Calculated properties

We ran r2SCAN+rVV10 on the reaction H(surface) + 1/2 Br2(g) → Br(surface) + 1/2 H2(g) on Br-for-H exchanged 4H-SiC(000-1) (3.1 per nm²) starting from one H on every top C (0.98 nm² supercell) (remark: this method missed its lab check on metals; on the hexagonally stacked one of this polytype's two terraces) and found that its mean reaction energy (from zero up to this coverage) is -0.02 eV.
We ran RPBE//r2SCAN+rVV10 on the reaction N(surface) + 3/2 F2(g) → 3 F(surface) + 1/2 N2(g) on GaN(10-10), initially unterminated, after 1.0 N/nm² were exchanged for 3 F each (0.99 nm² supercell) (remark: not checked against measurements) and found that its mean reaction energy (from zero up to this coverage) is -10.91 eV.
We ran r2SCAN+rVV10 on the reaction F(g) → F(surface) on F-adsorbed Si(111) (θ = 1.3 F/nm², clean starting surface: 2×2 with adatoms and rest atoms) (1.53 nm² supercell) (remark: this method missed its lab check on metals) and found that its mean reaction energy (from zero up to this coverage) is -5.66 eV.
We ran RPBE//r2SCAN+rVV10 on the reaction S(g) → S(surface) on Ge(100) slab with S surface coverage of 1.6 atoms per square nanometre, built from the bare p(2×2) surface with buckled dimers (1.28 nm² supercell) (remark: r2SCAN+rVV10 missed its lab check on metals; a rebuilt layer, which a real surface needn't reach) and found that its mean reaction energy (from zero up to this coverage) is -3.80 eV.